formula & space group & method & remark & formation energy [eV/atom] \\
\hline
Al-Re compound AlRe$_{3}$ & R$\bar{3}$m, No. 166 & TPSS & doubtful: it includes the strain energy of another functional's geometry & 0.08 \\